Crystal; Method; Remark; 298 K reaction enthalpy [eV]
the reaction 3 MoO2F2(g) + 4 CO(g) → Mo(s) + 2 MoOF3(g) + 4 CO2(g); ωB97M(2) with measured sublimation enthalpies; the same calculation in ωB97M-V missed its lab check; -1.28